Computed values

ScTaNb2Re2 (space group Imm2)
functional: PBE
density of states within about 0.4 eV of the Fermi level: 0.545 states/eV per atom

TaW (space group Cmmm)
functional: r2SCAN
density of states within about 0.4 eV of the Fermi level: 0.701 states/eV per atom